formula	space group	case	theory	result
CuHg2AlS4	I-4	Mg at the Cu position, under the most favorable growth conditions for the defect	r2SCAN with HSE06 band edges	formation energy with Fermi level in mid gap -0.08 eV
(100)-oriented SrPtAuAl5 surface	Imm2	SrPtAuAl5 termination above SrPtAuAl5	r²SCAN	work function 4.14 eV
(10-10)-oriented Mn3Cr2Te8 surface	P-3m1	2 Te termination above MnCr2 and, on the other side, 2 Te termination above 2 Mn	r2SCAN+rVV10	mean surface energy 0.63 J/m²; mean tensile surface stress averaged over directions 0.5 N/m
InSn(BF4)F2	C2	-	r2SCAN+rVV10	layer spacing in the crystal 6.52 Å; shortest contact between layers 3.23 Å